Within r²SCAN, CoMg₄Zn₄ [P-6] is found to have a V/N of 16.3 Å³ per atom.
Within rSCAN, Sb-site Sn in Fr₅AgSb₂ [R-3m] (substitution level 1/8) is found to have a total spin magnetic moment of the cell of 1 Bohr magnetons and a max. atomic spin moment ms of 0.340 Bohr magnetons.